{"compound": "Pt5S2Se6Te2", "space_group": "Cm", "system": "neutral missing Pt atom (next to 2 S, 3 Se and 1 Te), 30-atom cell, chemical potentials of the pure elements", "method": "DFT-LDA", "remark": "doubtful: it includes the strain energy of another functional's geometry", "formation energy E_f [eV]": 2.42}
{"compound": "PdAuBi6", "space_group": "R-3", "system": "neutral Bi antisite on the Au site, 32-atom cell, chemical potentials of the pure elements", "method": "optB88-vdW", "remark": "doubtful: it includes the strain energy of another functional's geometry", "formation energy E_f [eV]": 0.89}